HISS gives interstitial H in amorphous In-Zn-O with an In/Zn atomic ratio of 5/1 (E$_{F}$ − E$_{CBM}$ = 0, Δμ = 0 with respect to ½H$_{2}$) (remark: a learned potential made the glass; not checked against measurements) an inter-sample standard deviation of the defect formation energy at its most stable site, charge +1 of 0.06 eV and a standard deviation of the per-sample minimum formation energy over sites for q = -1 (non-hydride configurations excluded at q = -1) of 0.10 eV.

HSE06 gives H interstitial in low-density amorphous InGaZnO$_{4}$ (5.53 g/cm³) (E$_{F}$ − E$_{CBM}$ = 0, Δμ = 0 with respect to ½H$_{2}$) (remark: a learned potential made the glass; not checked against measurements) an inter-sample standard deviation of the defect formation energy at its most stable site, charge +1 of 0.13 eV and a standard deviation of the per-sample minimum formation energy over sites for q = -1 (non-hydride configurations excluded at q = -1) of 0.25 eV.

DD-PBE0 predicts that interstitial H in amorphous In2O3 (Fermi level at the conduction band minimum, against ½H2) (remark: a learned potential made the glass; not checked against measurements) has an inter-sample standard deviation of the defect formation energy at its most stable site, charge +1 of 0.10 eV and a standard deviation of the per-sample minimum formation energy over sites for q = -1 (non-hydride configurations excluded at q = -1) of 0.25 eV.

HSE06 (relaxed in HSE06) gives interstitial hydrogen in amorphous indium gallium zinc oxide (In:Ga:Zn = 2:1:3) (E$_{F}$ − E$_{CBM}$ = 0, Δμ = 0 with respect to ½H$_{2}$) (remark: a learned potential made the glass; not checked against measurements) an inter-sample standard deviation of the defect formation energy at its most stable site, charge +1 of 0.16 eV and a standard deviation of the per-sample minimum formation energy over sites for q = -1 (non-hydride configurations excluded at q = -1) of 0.15 eV.

HISS gives an O vacancy in amorphous In-Ga oxide (In:Ga = 2:1) (Fermi level at the conduction band minimum, against ½O2) (remark: a learned potential made the glass; not checked against measurements) an inter-sample standard deviation of the defect formation energy at its most stable site, charge +2 of 0.27 eV and an inter-sample standard deviation of the defect formation energy at its most stable site, charge 0 of 0.26 eV.

HSE06 predicts that hydrogen interstitial in a-Ga$_{2}$O$_{3}$ (E$_{F}$ − E$_{CBM}$ = 0, Δμ = 0 with respect to ½H$_{2}$) (remark: a learned potential made the glass; not checked against measurements) has an inter-sample standard deviation of the defect formation energy at its most stable site, charge +1 of 0.17 eV and a standard deviation of the per-sample minimum formation energy over sites for q = -1 (non-hydride configurations excluded at q = -1) of 0.25 eV.

HSE06 predicts that interstitial H in amorphous In-Ga-O with an In/Ga atomic ratio of 1/1 (E$_{F}$ − E$_{CBM}$ = 0, Δμ = 0 with respect to ½H$_{2}$) (remark: a learned potential made the glass; not checked against measurements) has an inter-sample standard deviation of the defect formation energy at its most stable site, charge +1 of 0.10 eV and a standard deviation of the per-sample minimum formation energy over sites for q = -1 (non-hydride configurations excluded at q = -1) of 0.17 eV.

HISS predicts that interstitial hydrogen in amorphous indium gallium zinc oxide (In:Ga:Zn = 1:2:1) (E$_{F}$ − E$_{CBM}$ = 0, Δμ = 0 with respect to ½H$_{2}$) (remark: a learned potential made the glass; not checked against measurements) has an inter-sample standard deviation of the defect formation energy at its most stable site, charge +1 of 0.16 eV and a standard deviation of the per-sample minimum formation energy over sites for q = -1 (non-hydride configurations excluded at q = -1) of 0.33 eV.